[DFT-HSE06] ordered Sc₀.₅In₀.₂₅Al₀.₂₅N in No. 65, -2% biaxial strain in the (100) plane: calculated smallest direct gap = 1.921 eV